PBEsol gives the band of the rock of CH3 bonded to N (mixed with the rock of CH3 bonded to C; the lower in wavenumber of 2 such; 6 modes per cell) at the reacting site after the step Si-H* + Hf(NEtMe)4 → Si-Hf(NEtMe)3* + HNEtMe on (111) face of silicon with one hydrogen atom chemisorbed on each outermost atom (in-plane cell area of 1.2 nm²) (remark: not checked against measurements; the product may have lower forms) an integrated IR absorption intensity per cell, polarised along the surface normal of 8.0 km/mol.